Computed values

BaSbO₃ (space group R3̄, No. 148) was studied in r2SCAN + SOC, where its valence spin splitting equals 0.00 meV, its valence spin splitting coefficient α equals 0.00 eV Å, its conduction spin splitting equals 0.00 meV and its conduction spin splitting coefficient α equals 0.00 eV Å.
Ni₃Ge₂ (space group Pmma, No. 51) was studied in r²SCAN, where its electrons per atom (filled shells, Ni 3d) equals 8.9, its band centre from the Fermi level (filled shells, Ni 3d) equals -2.36 eV, its electrons per atom (filled shells, Ge 4s) equals 1.5, its band centre from the Fermi level (filled shells, Ge 4s) equals -9.58 eV, its electrons per atom (filled shells, Ge 4p) equals 3.0 and its band centre from the Fermi level (filled shells, Ge 4p) equals -4.39 eV.
Within r2SCAN+rVV10, Ca₂Sc₂Sb₂P (space group I4/mmm, No. 139) is found to have a field gradient Vzz (P) of 3.22 ×10²¹ V/m² and a field gradient's asymmetry (P) of 0.00.
Within r2SCAN+U, Mn₃Cr₃W₂O₁₆ (space group P1, No. 1) is found to have an elastic constant (C24) of 2.0 GPa, an elastic constant (C25) of 4.1 GPa, an elastic constant (C26) of -8.5 GPa, an elastic constant (C34) of 1.3 GPa, an elastic constant (C35) of 0.2 GPa and an elastic constant (C36) of -1.0 GPa.
Within r²SCAN, ZrAuSb2 (space group Amm2) is found to have a resistivity times mean free path along worst axis of 13.5 ×10⁻¹⁶ Ω m².
NaTlRaO₃ (space group C2/c, No. 15) was studied in r²SCAN, where its mean Bader basin volume (Na) equals 8.3 Å³, its mean Bader basin volume (Tl) equals 18.1 Å³, its mean Bader basin volume (Ra) equals 27.5 Å³ and its mean Bader basin volume (O) equals 16.0 Å³.
Sr₄HgF₁₀ (space group I4/m, No. 87) was studied in r²SCAN, where its nearest neighbours (Hg–F) equals 2.44 Å and its nearest neighbours (Sr–F) equals 2.49 Å.
GaF₂ (space group C2/c, No. 15) was studied in r²SCAN, where its nearest neighbours (Ga–F) equals 1.86 Å.
Within HSE, SrCrAmNbO₆ (space group F4̄3m, No. 216) is found to have a sizes of the largest moments within atomic spheres (Am) of 6.45 μB and a sizes of the largest moments within atomic spheres (Cr) of 2.37 μB.
Co₄Ni (space group I4/m, No. 87) was studied in r²SCAN, where its interband ε2 (0.5 eV) equals 92, its interband ε2 (0.75 eV) equals 45, its interband ε2 (1 eV) equals 32, its interband ε2 (1.25 eV) equals 25, its interband ε2 (1.5 eV) equals 21 and its interband ε2 (2 eV) equals 19.
Ag2CdGaF8 (space group P2/m) was studied in r2SCAN shifted to the HSE06 gap, where its refractive index at 589 nm (along b) equals 1.11, its refractive index at 589 nm (at 29° from a) equals 1.55 and its refractive index at 589 nm (at 33° from c) equals 1.70.
Within r²SCAN, Sr₈Cu₄Mn₆O₁₅S₄ (space group C2/m, No. 12) is found to have a magnetic moment of 0.20 μB/atom.
Cu₈Au₄Ga (space group Pmm2, No. 25) was studied in r²SCAN, where its electrons per atom (filled shells, Cu 3d) equals 9.8, its band centre from the Fermi level (filled shells, Cu 3d) equals -2.83 eV, its electrons per atom (filled shells, Au 5d) equals 9.7, its band centre from the Fermi level (filled shells, Au 5d) equals -4.93 eV, its electrons per atom (filled shells, Ga 4s) equals 1.4 and its band centre from the Fermi level (filled shells, Ga 4s) equals -6.78 eV.
Within r²SCAN, MgZrPd₄Zn₂ (space group P4/mmm, No. 123) is found to have a plasma frequency of 5.31 eV, a rms Fermi velocity of 6.11 ×10⁵ m/s, a resistivity times mean free path of 11.7 ×10⁻¹⁶ Ω m², a lowest plasma frequency of 3.94 eV, a highest plasma frequency of 5.88 eV and a resistivity times mean free path along best axis of 9.61 ×10⁻¹⁶ Ω m².
Within r2SCAN+U, Mg₃₀NiCoO₃₂ (space group P4/mmm, No. 123) is found to have a mean Bader basin volume (Mg) of 4.4 Å³, a mean Bader basin volume (Ni) of 8.7 Å³, a mean Bader basin volume (Co) of 8.9 Å³ and a mean Bader basin volume (O) of 13.9 Å³.
La6ReO12 (space group R-3) was studied in HSE, where its sizes of the largest moments within atomic spheres (Re) equals 0.47 μB.
Within r2SCAN+rVV10, C₃₄H₄₂Si₄ (space group P1̄, No. 2) is found to have a mean Bader basin volume (Si) of 4.4 Å³, a mean Bader basin volume (C) of 13.5 Å³ and a mean Bader basin volume (H) of 7.3 Å³.
KHoIn2I6 (space group R3) was studied in r2SCAN+rVV10 (remark: 4f levels left out), where its energy above hull equals 54 meV/atom, its density equals 4.50 g/cm³ and its formation energy with spin-orbit coupling equals -1.121 eV/atom.
Li₂Sb(CO₃)(PO₄) (space group P2₁/m, No. 11) was studied in r²SCAN, where its electron density of states mass equals 5.2 m_e, its effective density of conduction states at 300 K equals 3e+20 per cm³, its distance to the next conduction band equals 0.00 eV, its hole mass equals 1.3 m_e, its hole density of states mass equals 4.1 m_e and its effective density of valence states at 300 K equals 2.1e+20 per cm³.
Within r²SCAN, Y2CuAl2 (space group C2/m) is found to have a formation energy of -0.45 eV/atom.
CaGaSn2 (space group I4/mmm) was studied in r²SCAN, where its interband ε2 (3 eV) equals 12 and its interband ε2 (5 eV) equals 3.9.
Within r²SCAN, GdOsRhSi₂ (space group I4̄m2, No. 119) is found to have a states at the Fermi level of 0.31 per eV per atom.
NbNi₂Te₂Se (space group P2₁/m, No. 11) was studied in r2SCAN+rVV10, where its mean Bader basin volume (Ni) equals 12.6 Å³, its mean Bader basin volume (Nb) equals 13.9 Å³, its mean Bader basin volume (Te) equals 31.6 Å³ and its mean Bader basin volume (Se) equals 26.7 Å³.
Within r²SCAN, UCo₄B₄ (space group P4₂/nmc, No. 137) is found to have an absorption of a small sphere in water (400 to 700 nm) of 12 μm²/μm³ and an absorption of a small sphere in water (700 to 1350 nm) of 3.8 μm²/μm³.